| Formula | Case | Functional | Remark | Change in adsorbate binding energy from the clean surface (positive = weakened, negative = strengthened) [eV] |
|---|---|---|---|---|
| SiH3Cl adsorbed on Ni/Si-terminated NiSi(111) precovered with 0.6 iPr-dad per nm² | 1.54 nm² cell, iPr-dad: 1,4-diisopropyl-1,4-diazabutadiene | r2SCAN+rVV10//rev-vdW-DF2 | the same calculation in rev-vdW-DF2 missed its lab check on clean surfaces; an adsorbed state may be short-lived; the clean surface's cell may differ in width | -0.02 |
| COOH on MeCp-covered Ru(0001) (MeCp coverage 1.9 nm⁻²) | slab cell with a surface area of 1.59 nm² | r2SCAN+rVV10//rev-vdW-DF2 | the same calculation in rev-vdW-DF2 missed its lab check on clean surfaces; the clean surface's cell may differ in width | -0.19 |
| Co(tmeda) adsorbed on Al/Co-terminated CoAl(110) precovered with 5.5 AlCl per nm² | 0.91 nm² cell, tmeda: tetramethylethylenediamine | rev-vdW-DF2 | this method missed its lab check on clean surfaces; an adsorbed state may be short-lived; it binds differently on the clean surface | 0.73 |
| SiH2I2 adsorbed on Co/Si-terminated CoSi(100) precovered with 1.3 iPr-amd per nm² | 1.56 nm² cell, iPr-amd: N,N'-diisopropylacetamidinate | r2SCAN+rVV10//rev-vdW-DF2 | the same calculation in rev-vdW-DF2 missed its lab check on clean surfaces; an adsorbate has partly split; an adsorbed state may be short-lived; it may split as it lands; the slab's lower magnetic state isn't used; the clean surface's cell may differ in width | 0.35 |
| SiH3SiHSiH3 adsorbed on Si-terminated IrSi(011) (axes b < a < c) precovered with 7.6 Si per nm² | 1.57 nm² cell | optB88-vdW//rev-vdW-DF2 | the same calculation in rev-vdW-DF2 missed its lab check on clean surfaces; an adsorbate has partly split; an adsorbed state may be short-lived | 0.87 |
| atomic O adsorbed on Ir(111) precovered with 1.9 hfac per nm² | 1.61 nm² cell, hfac: hexafluoroacetylacetonate | optB88-vdW//rev-vdW-DF2 | the same calculation in rev-vdW-DF2 missed its lab check on clean surfaces; the clean surface's cell may differ in width | 0.13 |
| Rh(acac)(cod) adsorbed on Rh(211) precovered with 11.2 B per nm² | 1.78 nm² cell, acac: acetylacetonate, cod: 1,5-cyclooctadiene | rev-vdW-DF2 | this method missed its lab check on clean surfaces; the surface itself rearranges; the clean surface was searched harder than the layer; it binds differently on the clean surface | 0.52 |
| OH adsorbed on Mo(321) precovered with 1.8 acac per nm² | 1.67 nm² cell, acac: acetylacetonate | r2SCAN+rVV10//rev-vdW-DF2 | the same calculation in rev-vdW-DF2 missed its lab check on clean surfaces; the layer has a lower arrangement that the search missed; the clean surface's cell may differ in width | 0.00 |
| AlCl3 adsorbed on the I-precovered (5.2 nm⁻²), Al/Sc-terminated Al3Sc(111) surface | A = 1.16 nm² | rev-vdW-DF2 | this method missed its lab check on clean surfaces; it binds differently on the clean surface | 0.82 |
| HF adsorbed on Si-terminated TaSi2(10-12) precovered with 19.6 F per nm² | 1.53 nm² cell | rev-vdW-DF2 | this method missed its lab check on clean surfaces; the surface itself rearranges; the layer rearranges into a lower form than its reference; the layer has a lower arrangement that the search missed; may include a further rebuilding of the surface; it binds differently on the clean surface | -0.37 |
| SiH2I adsorbed on Si-terminated tetragonal WSi2(112) precovered with 14.5 F per nm² | 1.24 nm² cell | RPBE//rev-vdW-DF2 | the same calculation in rev-vdW-DF2 missed its lab check on clean surfaces; the surface itself rearranges; the layer rearranges into a lower form than its reference; an adsorbed state may be short-lived; the layer has a lower arrangement that the search missed; may include a further rebuilding of the surface | 1.68 |
| NbF5 adsorbed on a silicon-terminated NbSi2(10-12) slab precovered with 5.2 iodine atoms per nm² | slab cell with a surface area of 1.53 nm² | optB88-vdW//rev-vdW-DF2 | the same calculation in rev-vdW-DF2 missed its lab check on clean surfaces; a ligand has nearly left the adsorbed molecule; it binds differently on the clean surface | 0.06 |
| iodine adatom on Si-terminated MoSi2(112) (tetragonal) bearing 2.4 preadsorbed (CH3)3CN groups per square nanometre | slab cell with a surface area of 1.65 nm² | optB88-vdW//rev-vdW-DF2 | the same calculation in rev-vdW-DF2 missed its lab check on clean surfaces; the clean surface's cell may differ in width | 0.16 |